Calculations on cubic Ti16FeCo15 (space group #225) with BEEF-vdW yield a DOS near E_F (about ±0.4 eV) of 1.009 states/eV per atom, a spin polarization around the Fermi energy of 29.14 % and a largest on-site spin moment of 1.042 Bohr magnetons. With HSE06 hybrid DFT, we obtain for rhombohedral CaTaAs2 (space group #166) a DOS near E_F (about ±0.4 eV) of 0.388 states/eV per atom. With DFT (PBEsol), we obtain for trigonal Mo3IrPtAl3 (space group #143) a DOS near E_F (about ±0.4 eV) of 0.775 states/eV per atom. With TM, we obtain for a Pb-for-Sn substitution (Pb_Sn) (3-fold site) in rhombohedral SnSTe (space group #160) (substitution level 1/8) a DOS near E_F (about ±0.4 eV) of 0.307 states/eV per atom.